Simulation summary

Formula  Space group  System  Functional  Remark  RPBE ΔE_ads(*O) [eV]
SrAu2  Imma, no. 74  (011) face  RPBE  relaxed again into space group P6/mmm, with a volume 14% larger than its try's  0.43